{"formula": "P3221 SiO2(10-10) on R-3 ZnPdF6(01-12)", "xc": "r²SCAN+rVV10 with HSE06 band edges", "VBO (film − the substrate) [eV]": 0.185, "CBO (film − the substrate) [eV]": 4.15}
{"formula": "hafnium diselenide (0001) (P-3m1) deposited on lanthanum oxide (0001) (P-3m1), lattice match 2", "xc": "r²SCAN+rVV10 with HSE06 band edges", "VBO (film − the substrate) [eV]": 0.331, "CBO (film − the substrate) [eV]": -3.94}